Compound	Space group	Case	Functional	Remark	Result	expt.
TaNbFe	Imma	-	HISS	-	Debye temperature from elastic wave velocities 344.8 K	-
Al₄P₂AsSb	P3m1, trigonal	-	GFN1-xTB (tight binding)	-	mean atomic volume 22 Å³/atom	-
AgRu₇	P4/mmm, tetragonal	-	r2SCAN	-	mean atomic volume 14 Å³/atom	-
CuAl2-type iron digermanide	-	-	LDA	-	net spin moment 0.4 μB per atom	-
A15 V₃Ge	-	-	PBEsol	-	ΔEf -0.4 eV/atom	formation enthalpy -141.2 kJ/mol (cubic, 298 K)
ordered Mg₀.₇₅Zn₀.₂₅O	Pm3̄m, cubic	(001) plane strained biaxially by -1%	LDA	-	mean atomic volume 9 Å³/atom	-
MgCd₂Zn₅Se₈	P3m1, trigonal	-	AK13	-	mh* (harmonic average over directions) 0.725 m0	-
Li2BiIO6	Fm-3m	-	PBE0	-	mean atomic volume 14 Å³/atom	-
Cs₃KAuI₂Cl	Pm, monoclinic	-	PBEsol	doubtful	mh* (harmonic average over directions) 1.216 m0	-
AgAuInAlS2Se2	C2	-	r2SCANh	-	mean atomic volume 24 Å³/atom	-
TaNbTi2C3	R3m	-	HSE06	-	calculated band gap 0.0 eV	-
B2 ScIr	-	-	r2SCAN	-	bulk modulus B 181 GPa	-
LiBaP	P-6m2	-	AM05	-	ΔEf -0.9 eV/atom	-
InAl₂P₂Sb	P3m1, trigonal	-	r2SCAN	-	D(E) averaged from about 0.2 eV below to about 0.2 eV above EF 0.064 states/eV per atom	-
LaZnAl₃	I4̄m2, tetragonal	keeping the LaZnGa₃ lattice	PBEsol	-	D(E) averaged from about 0.2 eV below to about 0.2 eV above EF 0.282 states/eV per atom; orientationally averaged unscreened plasma frequency 3.481 eV; in-plane Drude plasma frequency 3.721 eV; c-axis Drude plasma frequency 2.944 eV; bulk resistivity × MFP, directional mean 25.27 10⁻¹⁶ Ω m²; (ρλ)_ab 23.04 10⁻¹⁶ Ω m²	-
Mo₃Ni	Pm3̄n, cubic	-	LDA	-	D(E) averaged from about 0.4 eV below to about 0.4 eV above EF 1.065 states/eV per atom	-
MoRu₃Ge₂	P4/mmm, tetragonal	-	r2SCAN	-	theoretical density 10.86 g cm⁻³; average nearest-neighbor distance 2.585 Å; a-axis length 2.941 Å; c-axis length 9.628 Å; ⟨d⟩ from the Ge site to its 8 NNs 2.567 Å	-
ScRhAg₂	I4/mmm, tetragonal	-	PBEsol	-	D(E) averaged from about 0.2 eV below to about 0.2 eV above EF 0.368 states/eV per atom; avg. Fermi velocity vF 4.817 10⁵ m/s; G_Hill 55.18 GPa; VRH Young's modulus 146.3 GPa; elastic constant C11 191.6 GPa; elastic constant C12 148.7 GPa	-
Ag₄Al₃	Immm, orthorhombic	-	HISS	-	D(E) averaged from about 0.4 eV below to about 0.4 eV above EF 0.215 states/eV per atom	-
ordered Ta₀.₅Nb₁.₅Ni	Amm2, orthorhombic	-2.4% (100) biaxial strain, out-of-plane dimension fixed	PBEsol	-	calculated band gap 0.0 eV	-
Ba₄SrAu₂O₈	I4/mmm, tetragonal	-	MACE-MPA-0 (machine-learned potential)	-	elastic constant C11 95.92 GPa; elastic constant C12 96.49 GPa; elastic constant C13 30.22 GPa; elastic constant C33 146.0 GPa; elastic constant C44 21.92 GPa	-
Sc₂Au₂CdCu	I4/mmm, tetragonal	-	HSE06	without LO-TO splitting	highest phonon wavenumber at q = 0 (without LO–TO splitting) 262 cm^-1	-
Sc2MoGa3	R-3m	-	PET-OMAD-S (machine-learned potential)	-	ΔEf -0.5 eV/atom	-
Ca₅B₃O₉F	Cm, monoclinic	under 2 GPa	PBEsol	-	calculated band gap 4.4 eV	-